Simulation summary

At the DFT-r2SCAN level, SrAu2In5 [#71] shows an atomic volume of 24.8 A^3/atom.